Computed values

triclinic Al4BAs4Sb (P1), substitutional germanium on the aluminum site (Ge_Al) (site 1 of 4), 1/12 substitution by PET-OMAD-S (machine-learned potential) -> substitution energy 0.71 eV
rhombohedral SnGe (R-3m), substitutional tantalum on the tin site (Ta_Sn), 1/14 substitution by MS2 (remark: doubtful: it includes the strain energy of another functional's geometry) -> substitution energy 3.33 eV
GeSi3 (P3m1), In substituting for Si (site 8 of 12), 1 in 48 by DFT (LDA) (remark: doubtful: it includes the strain energy of another functional's geometry) -> substitution energy 1.10 eV
WMo3Te8 (Pm), Sb substituting for Te (site 1 of 8), 1 in 16 by vdW-DF2 (remark: doubtful: it includes the strain energy of another functional's geometry) -> substitution energy 1.07 eV
orthorhombic LiCr3O8 (Pnnm), substitutional beryllium on the lithium site (Be_Li), 1/4 substitution by r2SCAN+rVV10 (remark: not the ground state; doubtful: it includes the strain energy of another functional's geometry) -> substitution energy 0.19 eV
hexagonal SiPb (P63mc), substitutional indium on the lead site (In_Pb), 1/18 substitution by DFT-PBE -> substitution energy -0.30 eV
cubic Sc6MgCdC2 (Fm-3m), substitutional gallium on the magnesium site (Ga_Mg), 1/4 substitution by DFT-PBE (remark: doubtful: it includes the strain energy of another functional's geometry) -> substitution energy -1.92 eV
tetragonal Ga2MoO6 (P42/mnm), substitutional cadmium on the gallium site (Cd_Ga), 1/8 substitution by DFT-PBE -> substitution energy 3.33 eV
rhombohedral SnSi3 (R3), substitutional aluminum on the tin site (Al_Sn) (site 3 of 3), 1/6 substitution by PET-MAD-S 1.6 (machine-learned potential) -> substitution energy 0.17 eV
TaMoN (P4/nmm), O substituting for N, 1 in 8 by LAK (remark: doubtful: it includes the strain energy of another functional's geometry) -> substitution energy -1.03 eV
rhombohedral TiMoC2 (R-3m), substitutional chlorine on the carbon site (Cl_C), 1/14 substitution by PET-OMat-S (machine-learned potential) -> substitution energy 0.92 eV
cubic SrSi2 (P4132), substitutional barium on the strontium site (Ba_Sr), 1/16 substitution by PET-OMat-S (machine-learned potential) -> substitution energy 0.16 eV
GaAlNP (R3m), Zn substituting for Ga, 1 in 7 by DFT-PBE -> substitution energy 0.25 eV
PaSO (F-43m), As substituting for S, 1 in 8 by optB88-vdW (remark: doubtful: it includes the strain energy of another functional's geometry) -> substitution energy 2.35 eV
Ti2SSe3 (P3m1), Te substituting for Se (site 2 of 3), 1 in 12 by PET-MAD-S 1.6 (machine-learned potential) (remark: doubtful: it includes the strain energy of another functional's geometry) -> substitution energy 0.75 eV
rhombohedral Zr3Ge3N8 (R3), substitutional scandium on the zirconium site (Sc_Zr), 1/6 substitution by PET-OMat-S (machine-learned potential) -> substitution energy 1.15 eV